DFT results

r2SCAN gives Pb substituting for Bi in Pd9CuBi2 [P4/mmm] (1 in 4) a near-Fermi-level density of states (DOS, window half-width ≈ 0.4 eV) of 0.686 states/eV per atom.

HISS gives La$_2$WN$_4$(010) [Fddd] (thickness t = 8.0 Å) (remark: doubtful: it includes the strain energy of another functional's geometry) a surface energy σ of 1.5 J m-2.

PET-MAD-S 1.6 (machine-learned potential) gives Hg$_3$S$_2$Se(010) [Cmc2$_1$] (thickness t = 7.3 Å) a surface energy σ of 0.2 J m-2.

PBEsol gives Fe$_2$Al$_3$(001) [I4/mmm] (thickness t = 7.1 Å) a surface energy σ of 1.3 J m-2.